Simulation summary

Q: What does r2SCAN with the gap of HSE06, with independent particles give for Au2 Mg1 O4 (#14)?
A: The film's extinction coefficient k at 193 nm is 1.29 and the film's refractive index n at 193 nm is 2.23.

Task: estimate the r2SCAN result for rock-salt PbSe (Fm-3m).
Answer: net magnetic moment 0.00 μB per atom

Task: estimate the r2SCAN result for C6 Cs2 K4 Pd3 (#157).
Answer: volume 25.9 Å³ per atom

Task: estimate the Boltzmann equation in r2SCAN+U result for Be2 Co1 Cu1 O4 (#160).
Answer: share of the lattice thermal conductivity that is tunnelling between modes at 300 K by the Boltzmann equation in r2SCAN+U 0.19 %, ratio of the best direction's lattice thermal conductivity to the worst's at 300 K by the Boltzmann equation in r2SCAN+U 2.30, lattice thermal conductivity in its worst direction at 300 K by the Boltzmann equation in r2SCAN+U 54.36 W/(m K), mean width of the phonons, as a share of their frequency, at 300 K by the Boltzmann equation in r2SCAN+U 0.64 % and mean lattice thermal conductivity in r2SCAN+U at 300 K 101.5 W/(m K)

Task: estimate the r2SCAN result for Ca2 Y4 Zn3 (#139).
Answer: density 4.17 g/cm³, energy above competing phases 32 meV/atom, cohesive energy 3.01 eV/atom and states at Fermi level 0.62 per eV per atom

Q: What does r2SCAN+rVV10 give for InGaHf3N3SeBr (P-3) (wavelength: 633, thickness: 10)?
A: The least plasma energy over polarisations is 0.08 eV, the ratio of the second-greatest to the greatest of the three principal plasma energies is 1, the width of the clear window above the lowest plasmon is 0.00 eV, the reflectance at 633 nm is 68 %, the plasmonic quality −ε1/ε2 at 633 nm is 0.00 and the lightness L* is 79.

Q: What does r2SCAN give for the (110) surface of Sr6CBi2 (Fm-3m)?
A: The work function is 2.70 eV.

Task: estimate the Boltzmann equation in r2SCAN+rVV10 result for Cs4 In1 Pb8 Rb1 (#166) (temperature: 300).
Answer: mean width of the phonons, as a share of their frequency, at 300 K by the Boltzmann equation in r2SCAN 9.26 %

Task: estimate the HSE06 result for O6 Sn1 Ta2 (#15) (wavelength: 532).
Answer: refractive index at 532 nm on HSE06's bands 2.34 and birefringence at 532 nm on HSE06's bands 0.169

Q: What does r2SCAN+U with independent particles and HSE06's gap, where absorption reaches 1 per μm give for O3 Ti1 V1 (#148) (gap: HSE06, wavelength: 589, thickness: 30) (remark: by direct transitions alone, 0.26 eV above the indirect gap)?
A: The photon energy at which absorption reaches 1 per μm is 1.91 eV.

Task: estimate the PBEsol result for Ca8Pd7Ag (Pm-3m).
Answer: net magnetic moment 0.00 μB per atom

Task: estimate the HSE06 result for Hg1 P2 (#33).
Answer: calculated band gap 1.97 eV

Q: What does r2SCAN give for Na7Ca2Pd (P4/mmm)?
A: The width of the clear window above the lowest plasmon is 0.05 eV, the width of the hyperbolic range of photon energy is 0.00 eV, the chroma C* is 7, the lightness L* is 94, the redness a* is -1 and the yellowness b* is 7.

Task: estimate the r2SCAN result for Ag3 Au1 Mg4 Sb4 (#120).
Answer: density 6.83 g/cm³, energy above competing phases 41 meV/atom and cohesive energy 2.72 eV/atom

Q: What does r2SCAN give for B6 La1 Nb1 V1 (#38) (remark: the magnetic order is undecided)?
A: The largest atomic moment is 0.76 μB, the magnetisation is 0.00 T, the size of the spin polarisation at Fermi level is 0.00 % and the lead of parallel spins over the best other order is -8.1 meV per magnetic atom.

Task: estimate the a learned potential, on a structure that the potential relaxed and DFT didn't result for Os5 Ti6 Zn1 (#123).
Answer: volume by a learned potential, on a structure that it relaxed and DFT didn't 14.66 Å³ per atom, formation energy by a learned potential, on a structure that it relaxed and DFT didn't -0.620 eV per atom and energy above rivals by a learned potential, on a structure that it relaxed and DFT didn't 3 meV per atom

Task: estimate the r2SCAN result for the (102) facet of Cd1 Lu1 Tl5 Zr1 (#47).
Answer: surface energy 0.59 J/m²

Task: estimate the r2SCAN result for Nb6 Pb1 Ta1 Zr2 (#123).
Answer: volume 19.5 Å³ per atom

Task: estimate the r2SCAN result for the (112̄0) facet of Co4 Mn1 (#166).
Answer: work function 4.71 eV

Task: estimate the Boltzmann equation in r2SCAN+U result for F6 Mg1 Mn1 Ni1 (#14) (remark: without scattering by spins).
Answer: ratio of the best direction's lattice thermal conductivity to the worst's at 300 K by the Boltzmann equation in r2SCAN+U 1.36, lattice thermal conductivity in its worst direction at 300 K by the Boltzmann equation in r2SCAN+U 4.38 W/(m K) and mean lattice thermal conductivity in r2SCAN+U at 300 K 5.40 W/(m K)

Task: estimate the r2SCAN result for Gd9 O28 Ta1 Ti6 (#1).
Answer: volume 12.5 Å³ per atom

Task: estimate the r2SCAN result for N3 P1 Si1 (#9).
Answer: formation energy -0.81 eV per atom

Q: What does HSE06 give for Rb3Cd7TlIn3Sb13 (Cm)?
A: The calculated least direct gap is 0.88 eV.

Task: estimate the r2SCAN result for FeBeB (Cmcm).
Answer: largest atomic moment 1.57 μB and size of the spin polarisation at Fermi level 0.00 %